DFT results

1. hydrogenated a-SiCN containing 21 atom % H (Si46N32C26H28 supercell), reaction Si-C + HF → Si-F + H-C of one molecule with one Si-C bond, attack at Si in 4-fold C coordination, breaking a typical 1.88 Å bond to C, which has 1 H and 3 Si nearest neighbors and bond angles of 92°, 113° and 137° with that bond: transition-state theory on r2SCAN+rVV10 (remark: not checked against measurements; the glass is a bond-switching model; this glass's gap and easiest reactions may be those of defects; may be several orders of magnitude too high; the highest of 2 saddles; no tunnelling or back reaction) log₁₀ of the elementary-step rate constant in s⁻¹ once the molecule has reached the bond, at 25 °C -3.3, log10(r/s⁻¹) for the per-bond rate r at 25 °C and an equilibrium gas pressure of 1 bar -8.4
2. SiC (F-43m), Tl on Si's site at the intrinsic stacking fault on (111), charge -1: HSE06 on r2SCAN geometries (VASP) (remark: not checked against measurements; uncertain by about 0.01 eV from the potential step across the fault) dopant segregation energy at the site closest to the fault plane, taken from the side of the polar fault with the lower dopant energy, negative values meaning segregation is favored 0.104 eV, dopant segregation energy at the most favorable site near the fault, taken from the side of the polar fault with the lower dopant energy, negative values meaning segregation is favored -0.034 eV
3. second intermediate in the aqueous cleavage of the Si-N bond of Si(OH)3-NHCH3 (a cluster model of SiCN) by water (helped by H3PO4), 3 further explicit waters, etchant at 1 mol/L, associative path; at this point: adduct: B3LYP-D4/C-PCM Si–N(leaving group) distance 1.975 Å
4. CaPtP (Pmc21), r2SCAN structure, axes a < c < b: PBEsol (remark: it has a gap, or nearly one, in some functional, so may be no metal) Fermi velocity averaged over the Fermi surface 2.50 ×10⁵ m/s
5. 2×1-reconstructed Si(100) slab with both atoms of every dimer singly F-terminated, surface Si atom (bonded to 3 Si, and to Cl of the adsorbate; 1.5 Å below the adsorbate-free surface's top heavy atom) beside reacted BCl3 (split into BCl2F (with F from the slab, with no bond to the surface) and Cl (on Si)), at a coverage of 0.85/nm²: r2SCAN on r2SCAN+rVV10 geometries (remark: other products may be lower) ground-state partial charge on Si from Bader analysis 0.74 e, Bader charge on core-ionised Si, counting the hole's positive charge -0.49 e
6. [NbO(OH)3(H2O)2] species in an aqueous medium, octahedral, S = 0: ωB97M-V/SMD//B3LYP-D4 with 12 explicit outer waters mean IAO-derived total charge carried by the outer-shell waters 0.10 e
7. adsorbed H2 on Mo(321) with preadsorbed C at 7.2 atoms/nm², lateral cell area: 1.11 nm²: rev-vdW-DF2 (remark: this method missed its lab check on clean surfaces; the surface itself rearranges) E_ads (negative if bound) -0.50 eV
8. Ga2O3 with an amorphous structure, O atom (bonded to 3 Ga; 3.45 Å from the defect) at interstitial H (charge -1; as a hydroxyl; nearest metals Ga at 2.4 Å, Ga at 2.5 Å, Ga at 2.5 Å, Ga at 2.6 Å and Ga at 2.7 Å): r2SCAN (remark: such values missed their lab check; a learned potential made the glass; metals trap two of the electrons, and in HSE06 such forms are almost never as stable as charge +1; includes a lasting rearrangement of the glass) ¹⁷O quadrupole coupling C_Q (eQV_zz/h) -3.92 MHz, asymmetry ηQ of the quadrupole coupling tensor 0.71
9. InGaZnO4 (R3m) with Al on 25% of the Zn sites (3.1×10²¹ cm⁻³), crystal with Ga and Zn in separate layers, periodic array of neutral dopants, at the undoped r2SCAN lattice, no spin-orbit coupling: r2SCAN (remark: not checked against measurements) ratio of free-electron concentration to dopant concentration 1
10. niobium disilicide (P6222, No. 180), randomly distributed substitutional Si on Nb sites, Nb-site fraction 10%, overall site fraction 3.2/100: PBEsol (remark: many defects may have changed form on relaxing) ρ 5.46 g cm⁻³, (V − V_perfect)/V_perfect at equal number of lattice sites (uncertainty ≥ 0.5 pp) 0.3 %
11. polar orthorhombic HfO2 whose cation sites are 6.25% Al and 6.25% Sc, with 3.12% of the O sites vacant to compensate, stress-free, single Hf28Al2Sc2O62 special quasirandom structure, collective polarization reversal through the Pbcm intermediate with oxygen crossing the cation planes: r2SCAN+rVV10 (remark: this method missed its lab check; real films switch at far lower fields) homogeneous-switching coercive field from the path's steepest slope, forward 17.5 MV/cm, intrinsic switching field from the maximum slope of the energy path, backward 15.1 MV/cm
12. clean W(110) vs. amorphous TiO2 with 4.1 OH/nm², initial uptake of tetrakis(dimethylamido)hafnium after the inhibitor butanal (100 Pa; a full layer wherever it stays), partial pressure of the precursor: 10 Pa: transition-state theory on r2SCAN+rVV10 (no better than guessing on published processes) (remark: this method missed its lab check on sticking probabilities; first steps on ideal surfaces, not a film's selectivity; one patch of a glass that a learned potential made; this approach missed its lab check on selectivity; uptake on TiO2 is rough; uptake on W(110) may be too high) log10 of the uptake selectivity for W(110) over TiO2 (ratio of rates) at 150 °C -17.8, log10 of the uptake selectivity for W(110) over TiO2 (ratio of rates) at 250 °C -16.5, log10 of the uptake selectivity for W(110) over TiO2 (ratio of rates) at 350 °C -15.5